We ran MACE-MPA-0 (machine-learned potential) on InPb3Al8 in P-3m1 and found that its G_Hill is 5.83 GPa, its Young's modulus E in the Hill approximation is 16.77 GPa, its c11 is 51.74 GPa, its c12 is 40.58 GPa, its c13 is 40.39 GPa and its c33 is 52.44 GPa.

We ran DFT-LDA on ordered ZnSe0.5Te0.5 in P3m1 and found that its effective mass of electrons is 0.08 m₀.

We ran DFT-LDA on cubic perovskite CsHgCl3 (remark: doubtful) and found that its longitudinal wave velocity of the polycrystalline aggregate is 3.469 km/s, its polycrystalline shear wave velocity is 1.712 km/s and its elastic Debye temperature θD is 187.5 K.

We ran DFT-LDA on an isolated sheet of titanium disulfide in P-3m1 (2 layers) (remark: doubtful) and found that its electronic density of states near the Fermi level (within about 0.2 eV) is 0.167 states/eV per atom.

When neutral V_{S} (site 5 of 5) in CdZn5S5Se in P3m1 (36-atom cell) is calculated with vdW-DF-C09, the calculated maximum gap around the Fermi energy is 1.834 eV and the calculated HOMO-LUMO energy gap ΔEHL is 1.834 eV.

We ran r²SCAN on the (10-10) face of ordered Sc0.5Ga0.5N in R-3m (5.4 Å film) and found that its specific surface energy is 1.62 J/m².

We ran DFT-LDA on Mn2PtNi intermetallic in Pmmm (remark: doubtful) and found that its cell length a is 2.549 angstrom, its unit cell dimension b is 3.597 angstrom, its lattice parameter c is 4.974 angstrom, its density is 13.24 g/cm^3, its average nearest-neighbour interatomic distance is 2.273 angstrom and its shortest interatomic distance is 2.084 angstrom.

When Au_{Ag} (next to 12 Ag) in Ag3Cu2In intermetallic in P-6m2 (1 in 12) is calculated with GGA-PBEsol, the energy of substitution is -0.20 eV.

We ran PBE+D3 on neutral V_{S} in Na6S2O8FCl in Fm-3m (36-atom cell) and found that its total spin magnetic moment of the cell is 6 μB and its maximum local spin moment is 1.426 μB.

We ran MACE-MPA-0 (machine-learned potential) on ScGaBiAlO6 in R3 and found that its bulk elastic modulus is 139 GPa.

When a neutral Y vacancy in YSc2InN4 in R3m (32-atom cell, from the pure elements) is calculated with GGA-PBE (remark: doubtful: it includes the strain energy of another functional's geometry), the defect formation enthalpy ΔHf is 7.76 eV.

We ran r²SCAN on Mn_{Mo} in ordered W0.5Mo0.5Pt in Pmm2 (1 in 8) and found that its electronic density of states near the Fermi level (within about 0.4 eV) is 0.568 states/eV per atom, its spin polarisation of the electronic states near the Fermi level is 2.60 %, its total spin magnetic moment of the cell is 3.413 μB and its maximum local spin moment is 3.809 μB.